1. In4AsP3 in I-42m: DD-RSH-CAM with spin-orbit coupling calculated energy band gap 1.15 eV
2. tetragonal VTi₂CrN₄ in I4̄m2: r2SCAN D_calc 5.72 g/cm^3, ΔE vs. competing phases 38 meV/atom, cohesive energy per atom 6.07 eV atom⁻¹, DOS at E_F 0.33 per eV per atom
3. triclinic Ba₆Mo₅O₂₄As in P1̄: HSE06 calculated energy band gap 1.92 eV
4. trigonal Ga₂Mg₂Te₂S₃ in P3̄m1: r²SCAN+rVV10 D_calc 4.16 g/cm^3, ΔE vs. competing phases 22 meV/atom, cohesive energy per atom 3.69 eV atom⁻¹
5. orthorhombic AgAl(CO₃)(OH)₂ in Imma: r²SCAN+rVV10 shear modulus 22 GPa, Young modulus 60 GPa
6. scheelite-type MoSrO₄ in I4₁/a: r²SCAN+rVV10 ΔH_f -2.81 eV atom⁻¹; vs observed: formation enthalpy = -1561.1 kJ/mol (298 K)
7. orthorhombic Mg₃CuYS₅ in Cmcm: r2SCAN ΔH_f -1.61 eV atom⁻¹
8. Sc3Te4 in Cmmm, interstitial H: r²SCAN+rVV10 single-atom hydrogen binding energy in the host -0.51 eV, partial atomic volume of a single added H atom 5.5 Å3, change in total cell magnetisation on addition of one hydrogen atom 0.00 Bohr magnetons
9. Ge5O(AsO4)6 in R-3: r²SCAN+rVV10 ΔH_f -1.50 eV atom⁻¹
10. ZnSb2O6 in P42/mnm: r2SCAN B_0 196 GPa
11. cubic AlCuBa in P2₁3: r2SCAN D_calc 4.74 g/cm^3, ΔE vs. competing phases 36 meV/atom, cohesive energy per atom 3.38 eV atom⁻¹, DOS at E_F 0.23 per eV per atom
12. Ag16PbMg7Ge8Se32 in P1: HSEsol atomic volume 25.4 Å³/atom
13. hexagonal Sc₁₅KB₂₄ in P6̄2m: r²SCAN+rVV10 D_calc 2.96 g/cm^3, ΔE vs. competing phases 77 meV/atom, cohesive energy per atom 6.14 eV atom⁻¹, DOS at E_F 0.43 per eV per atom
14. orthorhombic Zn₈CuCa₇O₁₆ in Pmn2₁: r²SCANh (remark: the magnetic order is undecided) net spin moment 0.03 μ_B/atom
15. L12 Mn₃Ge: r2SCAN average formation energy E_f for a vacancy set 1.21 eV
16. monoclinic ScBi₃S₆ (010) surface in P2₁/c, slab: large: the study of adsorption in HSE06+D4 (starting from r²SCAN+rVV10's structures) energy of adsorption of hydrogen from D4-corrected HSE06 0.21 eV